Task: estimate the optB88-vdW result for the (110) surface plane of CsAuC₂ (P4/mmm) (d_slab = 13.4 Å).
Answer: CBM depth below vacuum 2.92 eV

Task: estimate the OFR2 result for BaCaLa₂Rh (P4/mmm).
Answer: density of states within about 0.4 eV of the Fermi energy 1.056 states/eV per atom